First-principles data

According to DFT (PBEsol), Ti5MnPt6(001) (Immm, #71) (11.8 Å thick) has a calculated band gap of 0.00 eV.
According to HSE06 hybrid DFT, ordered Ba0.5Sr0.5Te(110) (P4/mmm, #123) (17.0 Å thick) has a calculated band gap of 2.44 eV.
According to HSE06 hybrid DFT, Y2NiZn(110) (P4/mmm, #123) (4.8 Å thick) has a calculated band gap of 0.00 eV.
According to DFT (PBEsol), NiCu(001) (I41/amd, #141) (8.7 Å thick) has a calculated band gap of 0.00 eV.
At the vdW-DF-cx level, AgGe2As3(010) (Cc, #9) (18.3 Å thick) shows a calculated band gap of 0.00 eV.
At the HSE06 hybrid DFT level, WRu5Al4(110) (P4/mmm, #123) (8.4 Å thick) shows a calculated band gap of 0.00 eV.
According to vdW-DF3-opt2, MoPd3(100) (I4/mmm, #139) (7.7 Å thick) has a calculated band gap of 0.00 eV.
At the HSEsol level, Y2Rh2Zn (C2/c, #15) shows a calculated band gap of 0.00 eV.
At the HSE06 hybrid DFT level, the (010) surface of CaCuBi (Pnma) (11.5 Å film) shows a calculated band gap of 0.26 eV.
According to HSE06 hybrid DFT, ordered Mg0.5Hg0.5S(100) (Pna21, #33) (3.5 Å thick) has a calculated band gap of 3.09 eV.
According to HSE06 hybrid DFT, the (100) surface of Pd8Au (I4/mmm) (8.3 Å film) has a calculated band gap of 0.00 eV.
According to HSE06 hybrid DFT, CaHg2(11-20) (P6/mmm, #191) (9.8 Å thick) has a calculated band gap of 0.00 eV.
At the TM level, Pb4CdS5(110) (I4, #79) (12.9 Å thick) shows a calculated band gap of 1.49 eV.
At the HSE06 hybrid DFT level, HoAu2 (I4/mmm) shows a calculated band gap of 0.00 eV.
At the HSE12s level, CoCuSn4(101) (P4/mmm, #123) (3.6 Å thick) shows a calculated band gap of 0.00 eV.
According to HISS, Ti8Ir2Ga (C2/m, #12) has a calculated band gap of 0.00 eV.